- wurtzite-type ZnO with cadmium substituted on 4.17% of the cation sites, 0 GPa, Zn46Cd2O48 quasirandom supercell, single configuration, one polar domain: DFT-LDA (remark: not checked against measurements) piezoelectric constant e33 1.33 C/m², piezoelectric constant e31 -0.69 C/m², piezoelectric constant e15 -0.54 C/m², thin-film piezoelectric stress constant e31,f (clamped) -1.40 C/m²
- amorphous In-Ga-Zn oxide (In:Ga:Zn = 1:1:2), In atom (bonded to 5 O at 2.05 to 2.51 Å), defect-free, quenched sample 1: r2SCAN meta-GGA (remark: such values missed their lab check, which had only other elements; a learned potential made the glass) C_Q(¹¹⁵In) -330 MHz, η_Q 0.57